DFT results

## AsIn₆N₄P (P3m1)
PET-OMAD-S (machine-learned potential) results
remark: without LO-TO splitting
highest zone-center phonon: 535 cm-1

## CoCuNiTi (F4̄3m)
PET-OMat-S (machine-learned potential) results
remark: without LO-TO splitting
highest zone-center phonon: 247 cm-1

## PtSnY (F4̄3m)
DFT-LDA results
remark: without LO-TO splitting
highest zone-center phonon: 179 cm-1

## NaPb₂S₄Y (P2/m)
PET-MAD-S 1.6 (machine-learned potential) results
remark: without LO-TO splitting
highest zone-center phonon: 276 cm-1

## Br₆GaPd (P1̄)
PET-MAD-S 1.6 (machine-learned potential) results
remark: doubtful; without LO-TO splitting
highest zone-center phonon: 202 cm-1

## Cs3Nb2S11 (C2/c)
PET-OMAD-S (machine-learned potential) results
remark: without LO-TO splitting
highest zone-center phonon: 513 cm-1

## Al₅RhTi₄ (P4/mmm)
PET-MAD-S 1.6 (machine-learned potential) results
remark: without LO-TO splitting
highest zone-center phonon: 355 cm-1

## Cd₆Zn (R3̄)
SevenNet-l3i5 (machine-learned potential) results
remark: without LO-TO splitting
highest zone-center phonon: 129 cm-1

## InAu2Sb (P4/mmm)
SevenNet-l3i5 (machine-learned potential) results
remark: without LO-TO splitting
highest zone-center phonon: 118 cm-1

## Li₂Na₂O₄Rh (C2/m)
PET-OMat-S (machine-learned potential) results
remark: without LO-TO splitting
highest zone-center phonon: 591 cm-1

## wurtzite-stannite Cu₂FeSe₄Si
MACE-MPA-0 (machine-learned potential) results
remark: not the ground state; without LO-TO splitting
highest zone-center phonon: 351 cm-1

## AlCoMoRu (Pmmm)
DFT-LDA results
remark: without LO-TO splitting
highest zone-center phonon: 379 cm-1

## C₁₈H₁₀Cl₂O₂S₂ (P1̄), ε = -3.6% along [100], all other strain components zero
rVV10 results
remark: without LO-TO splitting
highest zone-center phonon: 3136 cm-1

## Na2NiS2 (Ibam)
PET-OMat-S (machine-learned potential) results
remark: not the ground state; without LO-TO splitting
highest zone-center phonon: 303 cm-1

## Si2GeSn (Pmm2), +1.5% biaxial strain in the (001) plane
PET-OMAD-S (machine-learned potential) results
remark: without LO-TO splitting
highest zone-center phonon: 437 cm-1

## C18H10Cl2O2Se2 (P-1)
MACE-MPA-0+D3(BJ) (machine-learned potential) results
remark: without LO-TO splitting
highest zone-center phonon: 3139 cm-1

## Mn₃Nb₂Ru₃ (Cmmm)
PET-OMat-S (machine-learned potential) results
remark: without LO-TO splitting
highest zone-center phonon: 261 cm-1

## anti-CdCl2-type dicesium oxide (R3̄m), +3% isotropic strain within the (0001) plane
PET-OMat-S (machine-learned potential) results
remark: without LO-TO splitting
highest zone-center phonon: 243 cm-1

## GeSi₇ (P4̄m2)
GFN1-xTB (tight binding) results
remark: without LO-TO splitting
highest zone-center phonon: 440 cm-1

## C₁₀H₂₂MnN₄O₁₆P₄ (P1̄), pressurized to 5 GPa
r²SCAN+rVV10 results
remark: without LO-TO splitting
highest zone-center phonon: 3615 cm-1

## Al₈Mo (I4/mmm)
PET-OMat-S (machine-learned potential) results
remark: without LO-TO splitting
highest zone-center phonon: 326 cm-1

## Zr3NbFe2 (P4/mmm)
GGA-PBEsol results
remark: without LO-TO splitting
highest zone-center phonon: 252 cm-1

## CaCu2Sn2 (I4/mmm)
PET-OMat-S (machine-learned potential) results
remark: without LO-TO splitting
highest zone-center phonon: 181 cm-1

## CuGa₂MnPt₂Ti₂ (P4̄m2)
GGA-PBEsol results
remark: without LO-TO splitting
highest zone-center phonon: 291 cm-1

## Hg₄SSe₃ (P3m1)
PET-OMat-S (machine-learned potential) results
remark: without LO-TO splitting
highest zone-center phonon: 228 cm-1

## As₇Ga₅In₂ (R3m)
PET-OMat-S+D3(BJ) (machine-learned potential) results
remark: without LO-TO splitting
highest zone-center phonon: 266 cm-1

## NiPt₂Ru₃ (P3m1)
SevenNet-l3i5 (machine-learned potential) results
remark: without LO-TO splitting
highest zone-center phonon: 255 cm-1

## Au₇Li (I4/mmm)
GGA-PBEsol results
remark: without LO-TO splitting
highest zone-center phonon: 317 cm-1

## GeNSr₂Zn (P2₁/m)
HSE results
remark: without LO-TO splitting
highest zone-center phonon: 571 cm-1

## CoNi₂Ru₂ (I4mm)
PET-OMat-S (machine-learned potential) results
remark: without LO-TO splitting
highest zone-center phonon: 247 cm-1

## H₈Si (I4̄m2)
rev-vdW-DF2 results
remark: without LO-TO splitting
highest zone-center phonon: 4280 cm-1

## FeNTi₂ (P6₃/mmc)
GGA-PBEsol results
remark: without LO-TO splitting
highest zone-center phonon: 588 cm-1